DFT results

Calculations on Hf1 Y1 Zn4 (P4/mmm) with WC yield a calculated energy band gap of 0.0 eV. With B1WC, we obtain for Bi1 In2 Pt4 Sb1 Ti4 (I-4) a calculated energy band gap of 1.5 eV. With PBEsol+DMFT, we obtain for C4 Hf3 Ti1 (I4/mmm) a calculated energy band gap of 0.0 eV. Calculations on K2CaCdBi2 (P-4m2) with r2SCAN yield a calculated energy band gap of 0.5 eV. With r2SCAN+SOC, we obtain for Ga5 P4 Sb1 (R3m) (remark: doubtful: the gap is so narrow that the bands may be crossed or inverted) a calculated energy band gap of 0.0 eV. Calculations on Hf1 Pt1 Ru4 (F-43m) with HSE06 yield a calculated energy band gap of 0.0 eV. Calculations on FeMn3Al4 (P4/mmm) with r2SCAN+SOC yield a calculated energy band gap of 0.0 eV. With r2SCAN, we obtain for Mg2 Pb3 (R-3m) a calculated energy band gap of 0.0 eV. With HSE06, we obtain for Pb3 S1 Sn1 Te3 (Pmm2) a calculated energy band gap of 0.5 eV. With HSE06, we obtain for C4 Ge1 Mo1 W2 (P3m1) (-0.5% biaxial strain parallel to (11-20)) a calculated energy band gap of 0.0 eV. Calculations on Bi1 Na2 O6 Ta1 (R3) (+0.8% biaxial strain parallel to (10-10)) with r2SCAN yield a calculated energy band gap of 1.7 eV. Calculations on Al2 As5 Ga3 (Imm2) with GW (G0W0@r2SCAN) yield a calculated energy band gap of 1.9 eV. As measured, Al0.40Ga0.60As (alloy, F-43m) has a band gap of 1.92 eV (film, 296 K, band-edge photoluminescence peak energy, composition by AES). Calculations on Br1 F6 K1 (R-3) (using the KClF6 cell parameters) with PBEsol yield a calculated energy band gap of 3.9 eV. With HSE06, we obtain for Hg3 S4 Zn1 (P-43m) a calculated energy band gap of 0.9 eV. Calculations on Al2 Cd1 Co3 (P4/mmm) with HISS yield a calculated energy band gap of 0.0 eV. With HSE06, we obtain for Pd1 Rh1 Ti4 (P4/mmm) (-1% biaxial strain parallel to (001)) a calculated energy band gap of 0.0 eV. Calculations on MgCd3Se2Te2 (Cmm2) with HSE06 yield a calculated energy band gap of 1.7 eV. Calculations on B1 Br1 Cd2 Cl1 K1 O3 (R3) with HSE06 yield a calculated energy band gap of 4.1 eV. With HSE06, we obtain for Mo1 Rh1 Ta6 (Cmmm) (using the V6MoRh cell parameters) a calculated energy band gap of 0.0 eV. With r2SCAN, we obtain for AlB2-type YB2 (P6/mmm) a calculated energy band gap of 0.0 eV. As measured, it has a band gap of 0 eV (metallic, no gap). With r2SCAN, we obtain for La1 N2 Sc1 (P3m1) a calculated energy band gap of 0.3 eV. Calculations on Ge5 Sn1 (P3m1) with HSEsol yield a calculated energy band gap of 0.0 eV. Calculations on Pb3 S3 Se1 Zn1 (R3m) with r2SCAN yield a calculated energy band gap of 0.4 eV. Calculations on KCuInGaTe4 (I-4) with r2SCAN yield a calculated energy band gap of 0.2 eV. Calculations on La2 O3 (R-3) with PBEsol yield a calculated energy band gap of 3.5 eV. Experiment gives La2 O3 (P-3m1) a band gap of 5.7 eV. With r2SCAN, we obtain for Hf2 Si1 (I4/mcm) a calculated energy band gap of 0.0 eV. With HISS+SOC, we obtain for VPd (P4/mmm) a calculated energy band gap of 0.0 eV. With HSEsol, we obtain for Al1 Fe1 Mn1 Mo1 (P4mm) (+3.6% biaxial strain parallel to (100)) a calculated energy band gap of 0.0 eV. Calculations on Br2 Pt1 S1 (P2_1/m) (-1% biaxial strain parallel to (100)) with TPSS yield a calculated energy band gap of 1.4 eV. With HSE06, we obtain for Cu2 O4 Sr1 (Pmna) a calculated energy band gap of 2.3 eV. Calculations on ZnAlPO (Pca21) with HSE06 yield a calculated energy band gap of 2.3 eV. With HSE06, we obtain for rock-salt ZnO (uniaxial strain ε = +1.5% along [001]) a calculated energy band gap of 2.4 eV. In experiments on ZnO (phase not stated), the band gap is 3.4 eV (intrinsic, undoped).